Simulation summary

Task: estimate the TM result for WRu$_3$ (Pm-3m, cubic) (remark: doubtful: it includes the strain energy of another functional's geometry).
Answer: energy relative to the P63/mmc structure 38.91 meV/atom

Task: estimate the HSE03 result for Li$_8$Al (I4/mmm, tetragonal) (in the unit cell of Ag$_8$Al).
Answer: calculated band gap 0.00 eV

Task: estimate the DFT-PBEsol result for Ga$_5$N$_3$As$_2$ (R3m, rhombohedral) (in the unit cell of Ga$_5$N$_3$P$_2$).
Answer: density of states within about 0.2 eV of the Fermi level 0.112 states/eV per atom

Task: estimate the PBEsol+U result for rhombohedral BiFeO$_3$ (ε = -1.5% along [0001], all other strain components zero).
Answer: magnetic moment 0.00 μB per atom
In experiments on BiFeO3 (perovskite), the saturation moment per atom is 0.01 μB (in a saturating field, 5 K, weak ferromagnetism of canted antiferromagnet, epitaxial film, SQUID magnetometry).